Simulation summary

LDA run on Ba3Ir4Ge4 [I-42m], Co substituting for Ir, 1 in 12 finished: density of states within about 0.4 eV of the Fermi level = 0.554 states/eV per atom